Simulation summary

We ran r²SCAN on a neutral Cs monovacancy in alpha-CsCl (space group Pm3̄m, cubic) (32-atom cell) and found that its mean outward shift of the defect site's first shell of neighbours is 0.121 Å and its largest shift of a host atom is 0.227 Å.
We ran PBEsol+D3(BJ) on a Sn-for-Ga substitution in tetragonal GaAlBi₂ intermetallic (space group P4̄m2, tetragonal) (1 in 8) and found that its calculated gap between filled and empty levels is 0.000 eV.
We ran MACE-MPA-0 (machine-learned potential) on the (112̄0) surface of rhombohedral ZnSnSb₂ (zinc tin antimonide) (space group R3m, rhombohedral) (6.7 Å film) and found that its surface energy is 0.34 J/m2.
When the (112̄0) surface of trigonal MgZnO₂ (magnesium zinc oxide) (space group P3m1, trigonal) (9.9 Å film) is calculated with rigid-ion Morse (force field), the surface energy is 1.27 J/m2.
We ran GGA-PBEsol on a Cd-for-Al substitution (next to 6 Al and 6 Mg) in orthorhombic MgAl₂ intermetallic (space group Cmcm, orthorhombic) (1 in 24) and found that its density of states within about 0.4 eV of the Fermi level is 0.410 states/eV per atom.
We ran GGA-PBEsol on a neutral In monovacancy (site 1 of 2) in rhombohedral In₂GaAlAs₄ (indium gallium aluminum arsenide) (space group R3m, rhombohedral) (32-atom cell, from the pure elements) (remark: doubtful) and found that its formation energy is 2.87 eV.
When the (1 0 0) surface of tetragonal RuCuAl₄ intermetallic (space group I422, tetragonal) (5.9 Å film) is calculated with vdW-DF-C09, the calculated band gap is 0.00 eV.
When a hcp Pd(0001) slab (space group P6₃/mmc, hexagonal) (13.7 Å film) is calculated with LDA, the density of states within about 0.2 eV of the Fermi level is 2.291 states/eV per atom.
When orthorhombic TiTaSi₄ (titanium tantalum silicide) (space group Amm2, orthorhombic) is calculated with PET-OMat-S (machine-learned potential), the volume is 14.7 Å³/atom.
We ran HSE06@PBE on a neutral S monovacancy (3-fold site) in a sheet of Sb₄S₃Te₃ (20-atom cell) and found that its ionization potential is 4.89 eV.
When a tetragonal AlB₂N₃(1 0 0) slab (space group I4̄m2, tetragonal) (5.4 Å film) is calculated with WC, the ionization potential is 5.73 eV.
We ran GGA-PBEsol on hexagonal ScRuP (scandium ruthenium phosphide) (space group P6̄2m, hexagonal) and found that its lattice constant a is 6.484 Å and its lattice constant c is 3.593 Å.
We ran MACE-MPA-0+D3(BJ) (machine-learned potential) on Bi2TeSSe (space group Pm) and found that its formation energy is -0.36 eV/atom.
We ran HSE06@PBE on a trigonal AlBNP(112̄0) slab (space group P3m1, trigonal) (6.3 Å film) and found that its ionization potential is 5.75 eV.
We ran r²SCAN on an In-for-Zn substitution (site 3 of 3) in hexagonal CdZn₅ intermetallic (space group P6̄m2, hexagonal) (1 in 20) and found that its density of states within about 0.4 eV of the Fermi level is 0.280 states/eV per atom.
When a cuprite-type Ag₂O(1 1 1) slab (5.6 Å film) is calculated with HSE06, the ionization potential is 6.07 eV.
When triclinic Ga₂Al₄P₂Sb₃As (space group P1, triclinic) is calculated with r²SCAN, the mean distance from Sb to its 4 nearest neighbours is 2.637 Å.
When a slab cut parallel to the (100) plane of WP (tungsten phosphide) (about 8 Å thick, with Bi for the outermost P) is calculated with RPBE, the density of states within about 0.2 eV of the Fermi level is 0.528 states/eV per atom.
We ran RPBE on an Al-for-Si substitution (site 2 of 3) in monoclinic Ti₄Si₃Ge (space group P2/m, monoclinic) (under -1% of biaxial strain in the (001) plane (on the ordered crystal's own axes), 16.7% Al) and found that its density of states within about 0.4 eV of the Fermi level is 0.642 states/eV per atom.
We ran PBE0 on the (0 1 0) surface of monoclinic InScAl₂O₆ (indium scandium aluminum oxide) (space group P2₁/c, monoclinic) (7.7 Å film) and found that its ionization potential is 7.30 eV.
When the (0 0 1) surface of monoclinic Ir₂Al₉ intermetallic (space group P2₁/c, monoclinic) (13.1 Å film) is calculated with GGA-PBE, the surface energy is 1.64 J/m2.
We ran WC on the (110) surface of VNiSi (space group F-43m) (7.8 Å film) and found that its ionization potential is 4.65 eV.
When the (112̄0) surface of hexagonal AlNb₂ intermetallic (space group P6₃/mmc, hexagonal) (9.3 Å film) is calculated with GGA-PBEsol, the density of states within about 0.2 eV of the Fermi level is 1.012 states/eV per atom.
When the (101̄0) surface of trigonal AlIn₂Ga₃As₆ (aluminum indium gallium arsenide) (space group P31m, trigonal) (18.4 Å film) is calculated with RPBE (remark: doubtful: it includes the strain energy of another functional's geometry), the surface energy is 0.35 J/m2.